With DFT-HSE06, we obtain for RuIrNiAl3 in P3m1 a calculated VBM–CBM gap of 0.00 eV.

Calculations on 3R-YCuO2 (+2.4% biaxial (0001) strain at constant perpendicular cell length) with B3LYP yield a calculated VBM–CBM gap of 4.43 eV. As measured, unstrained YCuO2 (phase not stated) has an optical gap of 3.5 eV.